{"compound": "the aqueous cleavage of the Si-Br bond of Si(SiH3)3-Br (a cluster model of silicon after a halogen's etch) by HF", "system": "6 further explicit waters, etchant at 1 mol/L, associative path", "method": "LC-ωPBE-D3(BJ)/SMD//B3LYP-D4", "remark": "this method missed its lab check", "free energy of the adduct intermediate relative to the isolated reactants at 25 °C [kJ/mol]": 2.0, "relative Gibbs energy of the post-reaction complex (25 °C, separated reactants as zero) [kJ/mol]": -16.4}